First-principles data

## H-passivated Si0.75Ge0.25(001)-2×1, except at the reaction site, pseudomorphic to Si with −1.0% in-plane strain, reaction SiHCl3(g) → SiHCl2* + Cl* (dissociative adsorption; SiHCl2 goes to the Ge atom and Cl to the Si atom) at the two atoms of one dimer (bare Si and bare Ge), 2.36 nm² cell
r²SCAN+rVV10 results
remark: one random arrangement of the alloy
ZPE(TS) − ZPE(adsorbed state): -0.01 eV
zero-point energy correction to the transition-state energy relative to the separated reactants: 0.00 eV
ΔE_ZPE of adsorption, prior to reaction: 0.01 eV
ΔE_ZPE of the product state, referenced to the separated reactants: 0.02 eV